Computed values

When the product complex for the gas-phase ligand-exchange reaction PtCl2(CO)2 + Al(C2H5)3 → Pt(C2H5)Cl(CO)2 + Al(C2H5)2Cl (singlet state) is calculated with ωB97X-D3(BJ), the interatomic distance R(Pt-Cl) for the bond cleaved during the reaction is 3.12 Å, the Pt–Cl Mayer BO (bond cleaved in the reaction) is 0.15, the interatomic distance R(Al-C) for the bond cleaved during the reaction is 4.34 Å, the Al–C Mayer BO (bond cleaved in the reaction) is 0.00, the Pt–C separation for the bond created by the reaction is 2.08 Å and the Mayer bond index of the Pt-C bond that the reaction creates is 0.86.